Relaxed structures from a DFT study of RuCp2 adsorbed on bare TiC(100)

They can include metastable forms and reference structures, such as a clean host or a free molecule. Learned potentials proposed many of the starting structures, and made any amorphous part.

A slab (C62H10RuTi52), relaxed in r2SCAN+rVV10 with the first 52 atoms held:
125
Lattice="11.0156 0 0 0 11.0156 0 0 0 28" pbc="T T F"
C 0 0 5
Ti 2.118 0.424 5
C 4.237 0.847 5
Ti 6.355 1.271 5
C 8.473 1.695 5
Ti 10.592 2.118 5
C 1.695 2.542 5
Ti 3.813 2.966 5
C 5.931 3.389 5
Ti 8.05 3.813 5
C 10.168 4.237 5
Ti 1.271 4.66 5
C 3.389 5.084 5
Ti 5.508 5.508 5
C 7.626 5.931 5
Ti 9.745 6.355 5
C 0.847 6.779 5
Ti 2.966 7.203 5
C 5.084 7.626 5
Ti 7.203 8.05 5
C 9.321 8.473 5
Ti 0.424 8.897 5
C 2.542 9.321 5
Ti 4.66 9.745 5
C 6.779 10.168 5
Ti 8.897 10.592 5
Ti 0 0 7.16
C 2.118 0.424 7.16
Ti 4.237 0.847 7.16
C 6.355 1.271 7.16
Ti 8.473 1.695 7.16
C 10.592 2.118 7.16
Ti 1.695 2.542 7.16
C 3.813 2.966 7.16
Ti 5.931 3.389 7.16
C 8.05 3.813 7.16
Ti 10.168 4.237 7.16
C 1.271 4.66 7.16
Ti 3.389 5.084 7.16
C 5.508 5.508 7.16
Ti 7.626 5.931 7.16
C 9.745 6.355 7.16
Ti 0.847 6.779 7.16
C 2.966 7.203 7.16
Ti 5.084 7.626 7.16
C 7.203 8.05 7.16
Ti 9.321 8.473 7.16
C 0.424 8.897 7.16
Ti 2.542 9.321 7.16
C 4.66 9.745 7.16
Ti 6.779 10.168 7.16
C 8.897 10.592 7.16
C 0 0 9.322
Ti 2.118 0.424 9.294
C 4.237 0.847 9.321
Ti 6.356 1.27 9.295
C 8.473 1.695 9.322
Ti 10.592 2.119 9.295
C 1.694 2.542 9.322
Ti 3.813 2.965 9.294
C 5.931 3.389 9.322
Ti 8.049 3.814 9.296
C 10.168 4.237 9.322
Ti 1.271 4.661 9.295
C 3.389 5.084 9.322
Ti 5.508 5.509 9.296
C 7.627 5.929 9.32
Ti 9.745 6.354 9.295
C 0.848 6.779 9.322
Ti 2.968 7.203 9.296
C 5.082 7.625 9.322
Ti 7.202 8.05 9.297
C 9.324 8.474 9.319
Ti 0.423 8.897 9.295
C 2.542 9.321 9.322
Ti 4.661 9.743 9.296
C 6.779 10.171 9.32
Ti 8.897 10.592 9.294
Ti -0.001 0 11.399
Ti 4.236 0.846 11.397
Ti 8.473 1.694 11.399
Ti 1.694 2.542 11.399
Ti 5.93 3.389 11.397
Ti 10.168 4.237 11.399
Ti 3.39 5.083 11.398
Ti 7.626 5.935 11.402
Ti 0.847 6.779 11.399
Ti 5.09 7.627 11.411
Ti 9.318 8.473 11.398
Ti 2.542 9.322 11.398
Ti 6.78 10.164 11.402
C 2.118 0.424 11.506
C 6.354 1.27 11.51
C 10.591 2.118 11.507
C 3.812 2.965 11.506
C 8.049 3.813 11.51
C 1.271 4.66 11.507
C 5.506 5.504 11.502
C 9.746 6.355 11.507
C 2.966 7.202 11.512
C 7.207 8.051 11.458
C 0.423 8.897 11.508
C 4.657 9.747 11.502
C 8.898 10.593 11.507
H 4.741 7.493 14.363
H 6.764 5.71 14.493
C 6.865 6.785 14.537
C 5.793 7.73 14.46
H 5.8 9.97 14.529
C 6.354 9.043 14.557
H 9.075 7.085 14.749
C 8.088 7.514 14.678
C 7.772 8.909 14.691
H 8.479 9.72 14.772
Ru 6.796 7.939 16.385
H 4.403 7.337 17.946
H 6.458 5.597 18.097
C 6.534 6.673 18.136
C 5.445 7.594 18.057
C 5.977 8.916 18.149
H 5.408 9.832 18.121
C 7.74 7.426 18.276
C 7.396 8.812 18.284
H 8.735 7.018 18.363
H 8.086 9.636 18.378

A slab (C62H10RuTi52), relaxed in r2SCAN+rVV10 with the first 52 atoms held:
125
Lattice="11.0156 0 0 0 11.0156 0 0 0 28" pbc="T T F"
C 0 0 5
Ti 2.118 0.424 5
C 4.237 0.847 5
Ti 6.355 1.271 5
C 8.473 1.695 5
Ti 10.592 2.118 5
C 1.695 2.542 5
Ti 3.813 2.966 5
C 5.931 3.389 5
Ti 8.05 3.813 5
C 10.168 4.237 5
Ti 1.271 4.66 5
C 3.389 5.084 5
Ti 5.508 5.508 5
C 7.626 5.931 5
Ti 9.745 6.355 5
C 0.847 6.779 5
Ti 2.966 7.203 5
C 5.084 7.626 5
Ti 7.203 8.05 5
C 9.321 8.473 5
Ti 0.424 8.897 5
C 2.542 9.321 5
Ti 4.66 9.745 5
C 6.779 10.168 5
Ti 8.897 10.592 5
Ti 0 0 7.16
C 2.118 0.424 7.16
Ti 4.237 0.847 7.16
C 6.355 1.271 7.16
Ti 8.473 1.695 7.16
C 10.592 2.118 7.16
Ti 1.695 2.542 7.16
C 3.813 2.966 7.16
Ti 5.931 3.389 7.16
C 8.05 3.813 7.16
Ti 10.168 4.237 7.16
C 1.271 4.66 7.16
Ti 3.389 5.084 7.16
C 5.508 5.508 7.16
Ti 7.626 5.931 7.16
C 9.745 6.355 7.16
Ti 0.847 6.779 7.16
C 2.966 7.203 7.16
Ti 5.084 7.626 7.16
C 7.203 8.05 7.16
Ti 9.321 8.473 7.16
C 0.424 8.897 7.16
Ti 2.542 9.321 7.16
C 4.66 9.745 7.16
Ti 6.779 10.168 7.16
C 8.897 10.592 7.16
C 0 -0.001 9.321
Ti 2.118 0.424 9.296
C 4.236 0.847 9.322
Ti 6.355 1.271 9.295
C 8.472 1.694 9.32
Ti 10.592 2.118 9.295
C 1.695 2.542 9.323
Ti 3.812 2.966 9.296
C 5.932 3.389 9.322
Ti 8.05 3.813 9.295
C 10.167 4.237 9.321
Ti 1.271 4.66 9.295
C 3.39 5.085 9.321
Ti 5.508 5.508 9.296
C 7.627 5.931 9.323
Ti 9.744 6.355 9.295
C 0.847 6.78 9.32
Ti 2.966 7.203 9.295
C 5.084 7.626 9.322
Ti 7.203 8.05 9.296
C 9.321 8.473 9.322
Ti 0.423 8.897 9.295
C 2.542 9.321 9.322
Ti 4.66 9.745 9.296
C 6.779 10.168 9.322
Ti 8.897 10.591 9.295
Ti 11.013 -0.001 11.398
Ti 4.236 0.848 11.4
Ti 8.473 1.693 11.396
Ti 1.692 2.543 11.405
Ti 5.931 3.389 11.4
Ti 10.17 4.236 11.399
Ti 3.389 5.087 11.398
Ti 7.627 5.931 11.401
Ti 0.848 6.779 11.396
Ti 5.084 7.626 11.401
Ti 9.321 8.473 11.401
Ti 2.542 9.321 11.4
Ti 6.779 10.168 11.4
C 2.118 0.423 11.506
C 6.355 1.27 11.505
C 10.591 2.118 11.493
C 3.814 2.966 11.505
C 8.051 3.811 11.508
C 1.271 4.662 11.494
C 5.509 5.508 11.505
C 9.747 6.354 11.508
C 2.966 7.203 11.503
C 7.203 8.049 11.505
C 0.424 8.897 11.505
C 4.66 9.744 11.505
C 8.897 10.591 11.503
H 0.869 0.837 13.976
H 2.973 3.872 13.953
H 9.684 2.397 14.193
H 0.768 5.418 14.22
C 0.408 1.174 14.895
C 2.513 4.182 14.882
C 10.264 2.002 15.014
C 1.348 4.997 15.027
Ru 0.957 3.035 15.899
C 0.877 0.878 16.211
C 2.968 3.825 16.188
C 10.018 2.217 16.404
H 3.829 3.215 16.413
C 1.086 5.146 16.423
H 1.734 0.27 16.455
H 9.211 2.799 16.821
H 0.275 5.709 16.858
C 0.008 1.522 17.143
C 2.086 4.42 17.14
H 0.095 1.489 18.218
H 2.163 4.339 18.213

A slab (C62H10RuTi52), relaxed in r2SCAN+rVV10 with the first 52 atoms held:
125
Lattice="11.0156 0 0 0 11.0156 0 0 0 28" pbc="T T F"
C 0 0 5
Ti 2.118 0.424 5
C 4.237 0.847 5
Ti 6.355 1.271 5
C 8.473 1.695 5
Ti 10.592 2.118 5
C 1.695 2.542 5
Ti 3.813 2.966 5
C 5.931 3.389 5
Ti 8.05 3.813 5
C 10.168 4.237 5
Ti 1.271 4.66 5
C 3.389 5.084 5
Ti 5.508 5.508 5
C 7.626 5.931 5
Ti 9.745 6.355 5
C 0.847 6.779 5
Ti 2.966 7.203 5
C 5.084 7.626 5
Ti 7.203 8.05 5
C 9.321 8.473 5
Ti 0.424 8.897 5
C 2.542 9.321 5
Ti 4.66 9.745 5
C 6.779 10.168 5
Ti 8.897 10.592 5
Ti 0 0 7.16
C 2.118 0.424 7.16
Ti 4.237 0.847 7.16
C 6.355 1.271 7.16
Ti 8.473 1.695 7.16
C 10.592 2.118 7.16
Ti 1.695 2.542 7.16
C 3.813 2.966 7.16
Ti 5.931 3.389 7.16
C 8.05 3.813 7.16
Ti 10.168 4.237 7.16
C 1.271 4.66 7.16
Ti 3.389 5.084 7.16
C 5.508 5.508 7.16
Ti 7.626 5.931 7.16
C 9.745 6.355 7.16
Ti 0.847 6.779 7.16
C 2.966 7.203 7.16
Ti 5.084 7.626 7.16
C 7.203 8.05 7.16
Ti 9.321 8.473 7.16
C 0.424 8.897 7.16
Ti 2.542 9.321 7.16
C 4.66 9.745 7.16
Ti 6.779 10.168 7.16
C 8.897 10.592 7.16
C 0 0.001 9.322
Ti 2.118 0.424 9.296
C 4.236 0.847 9.322
Ti 6.354 1.271 9.295
C 8.473 1.694 9.321
Ti 10.592 2.119 9.295
C 1.694 2.542 9.323
Ti 3.813 2.966 9.296
C 5.931 3.389 9.322
Ti 8.049 3.813 9.296
C 10.169 4.236 9.321
Ti 1.271 4.66 9.295
C 3.389 5.084 9.322
Ti 5.508 5.508 9.296
C 7.626 5.931 9.323
Ti 9.744 6.355 9.296
C 0.848 6.779 9.32
Ti 2.966 7.203 9.295
C 5.084 7.626 9.322
Ti 7.203 8.049 9.296
C 9.321 8.474 9.321
Ti 0.424 8.898 9.295
C 2.542 9.321 9.322
Ti 4.66 9.745 9.295
C 6.779 10.168 9.321
Ti 8.898 10.592 9.295
Ti 0 0 11.401
Ti 4.237 0.847 11.401
Ti 8.473 1.694 11.396
Ti 1.694 2.543 11.401
Ti 5.931 3.387 11.399
Ti 10.167 4.238 11.399
Ti 3.389 5.085 11.399
Ti 7.628 5.931 11.406
Ti 0.847 6.78 11.395
Ti 5.085 7.626 11.399
Ti 9.323 8.475 11.399
Ti 2.542 9.321 11.4
Ti 6.779 10.168 11.399
C 2.118 0.424 11.505
C 6.355 1.271 11.504
C 10.59 2.119 11.508
C 3.812 2.966 11.506
C 8.049 3.812 11.498
C 1.27 4.662 11.508
C 5.506 5.508 11.504
C 9.745 6.356 11.494
C 2.966 7.203 11.505
C 7.201 8.052 11.503
C 0.424 8.898 11.503
C 4.66 9.745 11.505
C 8.897 10.592 11.504
H 8.374 7.798 13.895
H 6.252 4.774 13.984
H 10.581 6.258 14.209
H 8.463 3.249 14.292
C 8.83 7.506 14.832
C 6.718 4.501 14.921
C 9.99 6.687 15.003
C 7.888 3.696 15.089
Ru 8.272 5.687 15.902
C 8.339 7.855 16.126
C 6.265 4.896 16.216
H 7.476 8.469 16.332
H 5.4 5.507 16.425
C 10.215 6.533 16.404
C 8.154 3.592 16.487
H 8.969 3.046 16.938
H 0.001 5.972 16.859
C 9.195 7.254 17.099
C 7.151 4.333 17.185
H 9.091 7.331 18.17
H 7.076 4.447 18.255

A slab (C62H10RuTi52), relaxed in rev-vdW-DF2 with the first 52 atoms held:
125
Lattice="11.0101 0 0 0 11.0101 0 0 0 27.986" pbc="T T F"
C 0 0 4.998
Ti 2.117 0.424 4.998
C 4.235 0.847 4.998
Ti 6.352 1.27 4.998
C 8.469 1.694 4.998
Ti 10.587 2.117 4.998
C 1.694 2.541 4.998
Ti 3.811 2.965 4.998
C 5.928 3.387 4.998
Ti 8.046 3.811 4.998
C 10.163 4.235 4.998
Ti 1.27 4.658 4.998
C 3.387 5.082 4.998
Ti 5.505 5.505 4.998
C 7.622 5.928 4.998
Ti 9.74 6.352 4.998
C 0.847 6.776 4.998
Ti 2.965 7.199 4.998
C 5.082 7.622 4.998
Ti 7.199 8.046 4.998
C 9.316 8.469 4.998
Ti 0.424 8.893 4.998
C 2.541 9.316 4.998
Ti 4.658 9.74 4.998
C 6.776 10.163 4.998
Ti 8.893 10.587 4.998
Ti 0 0 7.156
C 2.117 0.424 7.156
Ti 4.235 0.847 7.156
C 6.352 1.27 7.156
Ti 8.469 1.694 7.156
C 10.587 2.117 7.156
Ti 1.694 2.541 7.156
C 3.811 2.965 7.156
Ti 5.928 3.387 7.156
C 8.046 3.811 7.156
Ti 10.163 4.235 7.156
C 1.27 4.658 7.156
Ti 3.387 5.082 7.156
C 5.505 5.505 7.156
Ti 7.622 5.928 7.156
C 9.74 6.352 7.156
Ti 0.847 6.776 7.156
C 2.965 7.199 7.156
Ti 5.082 7.622 7.156
C 7.199 8.046 7.156
Ti 9.316 8.469 7.156
C 0.424 8.893 7.156
Ti 2.541 9.316 7.156
C 4.658 9.74 7.156
Ti 6.776 10.163 7.156
C 8.893 10.587 7.156
C 0 0 9.315
Ti 2.117 0.423 9.287
C 4.234 0.847 9.314
Ti 6.352 1.269 9.288
C 8.469 1.694 9.315
Ti 10.586 2.117 9.288
C 1.693 2.541 9.315
Ti 3.811 2.963 9.287
C 5.928 3.387 9.314
Ti 8.045 3.812 9.289
C 10.163 4.235 9.315
Ti 1.27 4.658 9.288
C 3.387 5.082 9.314
Ti 5.505 5.506 9.289
C 7.623 5.927 9.314
Ti 9.739 6.351 9.288
C 0.847 6.775 9.315
Ti 2.966 7.2 9.289
C 5.08 7.622 9.315
Ti 7.198 8.045 9.29
C 9.318 8.47 9.312
Ti 0.423 8.892 9.288
C 2.541 9.316 9.315
Ti 4.658 9.739 9.289
C 6.775 10.165 9.313
Ti 8.893 10.587 9.287
Ti -0.001 -0.001 11.39
Ti 4.234 0.846 11.388
Ti 8.469 1.694 11.391
Ti 1.693 2.54 11.391
Ti 5.927 3.388 11.388
Ti 10.163 4.235 11.391
Ti 3.388 5.08 11.388
Ti 7.621 5.932 11.396
Ti 0.847 6.775 11.39
Ti 5.086 7.623 11.402
Ti 9.313 8.469 11.389
Ti 2.541 9.317 11.39
Ti 6.777 10.16 11.392
C 2.117 0.423 11.506
C 6.351 1.27 11.509
C 10.586 2.117 11.506
C 3.81 2.964 11.505
C 8.045 3.812 11.511
C 1.27 4.658 11.506
C 5.503 5.5 11.499
C 9.741 6.352 11.507
C 2.964 7.198 11.512
C 7.202 8.049 11.464
C 0.423 8.893 11.508
C 4.655 9.742 11.503
C 8.893 10.587 11.507
H 4.792 7.032 14.359
H 7.11 5.623 14.453
C 7.019 6.706 14.526
C 5.791 7.451 14.47
C 6.113 8.845 14.607
H 5.401 9.667 14.591
C 8.096 7.639 14.694
C 7.537 8.96 14.742
H 9.153 7.386 14.755
H 8.097 9.886 14.847
Ru 6.746 7.781 16.41
H 4.446 6.803 17.949
H 6.73 5.348 18.053
C 6.659 6.431 18.123
C 5.451 7.2 18.069
C 5.8 8.584 18.205
H 5.105 9.42 18.209
C 7.755 7.338 18.293
C 7.224 8.67 18.343
H 8.803 7.062 18.376
H 7.8 9.582 18.472

A slab (C62H10RuTi52), relaxed in vdW-DF2 with the first 52 atoms held:
125
Lattice="11.2415 0 0 0 11.2415 0 0 0 28.574" pbc="T T F"
C 0 0 5.103
Ti 2.161 0.433 5.103
C 4.324 0.864 5.103
Ti 6.485 1.297 5.103
C 8.647 1.73 5.103
Ti 10.809 2.161 5.103
C 1.73 2.594 5.103
Ti 3.891 3.027 5.103
C 6.053 3.459 5.103
Ti 8.215 3.891 5.103
C 10.376 4.324 5.103
Ti 1.297 4.755 5.103
C 3.459 5.188 5.103
Ti 5.621 5.621 5.103
C 7.782 6.053 5.103
Ti 9.945 6.485 5.103
C 0.864 6.918 5.103
Ti 3.027 7.351 5.103
C 5.188 7.782 5.103
Ti 7.351 8.215 5.103
C 9.512 8.647 5.103
Ti 0.433 9.079 5.103
C 2.594 9.512 5.103
Ti 4.755 9.945 5.103
C 6.918 10.376 5.103
Ti 9.079 10.809 5.103
Ti 0 0 7.307
C 2.161 0.433 7.307
Ti 4.324 0.864 7.307
C 6.485 1.297 7.307
Ti 8.647 1.73 7.307
C 10.809 2.161 7.307
Ti 1.73 2.594 7.307
C 3.891 3.027 7.307
Ti 6.053 3.459 7.307
C 8.215 3.891 7.307
Ti 10.376 4.324 7.307
C 1.297 4.755 7.307
Ti 3.459 5.188 7.307
C 5.621 5.621 7.307
Ti 7.782 6.053 7.307
C 9.945 6.485 7.307
Ti 0.864 6.918 7.307
C 3.027 7.351 7.307
Ti 5.188 7.782 7.307
C 7.351 8.215 7.307
Ti 9.512 8.647 7.307
C 0.433 9.079 7.307
Ti 2.594 9.512 7.307
C 4.755 9.945 7.307
Ti 6.918 10.376 7.307
C 9.079 10.809 7.307
C 0 0 9.513
Ti 2.161 0.433 9.48
C 4.323 0.865 9.512
Ti 6.486 1.296 9.481
C 8.647 1.729 9.513
Ti 10.809 2.162 9.481
C 1.729 2.594 9.513
Ti 3.891 3.026 9.48
C 6.053 3.458 9.512
Ti 8.214 3.892 9.481
C 10.377 4.324 9.513
Ti 1.297 4.756 9.481
C 3.458 5.189 9.512
Ti 5.62 5.622 9.482
C 7.783 6.051 9.511
Ti 9.944 6.485 9.48
C 0.865 6.918 9.513
Ti 3.028 7.351 9.481
C 5.187 7.782 9.512
Ti 7.349 8.214 9.484
C 9.514 8.648 9.511
Ti 0.432 9.079 9.48
C 2.594 9.512 9.512
Ti 4.756 9.944 9.482
C 6.918 10.378 9.511
Ti 9.079 10.809 9.48
Ti -0.001 0 11.623
Ti 4.323 0.864 11.621
Ti 8.647 1.729 11.623
Ti 1.729 2.594 11.623
Ti 6.052 3.459 11.621
Ti 10.376 4.324 11.623
Ti 3.459 5.188 11.621
Ti 7.782 6.055 11.623
Ti 0.865 6.918 11.623
Ti 5.191 7.783 11.63
Ti 9.51 8.646 11.621
Ti 2.594 9.513 11.621
Ti 6.919 10.374 11.623
C 2.161 0.432 11.734
C 6.485 1.296 11.737
C 10.809 2.162 11.735
C 3.891 3.027 11.735
C 8.214 3.891 11.737
C 1.297 4.756 11.734
C 5.619 5.617 11.731
C 9.945 6.485 11.736
C 3.026 7.35 11.739
C 7.353 8.215 11.704
C 0.432 9.08 11.735
C 4.753 9.947 11.73
C 9.079 10.809 11.736
H 4.659 8.392 14.849
H 5.934 6.008 14.983
C 6.398 6.979 15.05
C 5.721 8.246 14.969
H 6.52 10.347 15.038
C 6.711 9.284 15.074
C 7.805 7.236 15.199
C 7.997 8.66 15.215
H 8.582 6.491 15.269
H 8.943 9.172 15.299
Ru 6.718 8.088 16.982
H 4.247 8.447 18.614
C 5.306 8.28 18.723
H 5.468 6.04 18.755
C 5.955 7.001 18.797
C 6.313 9.297 18.837
H 6.142 10.361 18.829
C 7.364 7.227 18.957
C 7.586 8.646 18.981
H 8.121 6.466 19.056
H 8.538 9.137 19.102
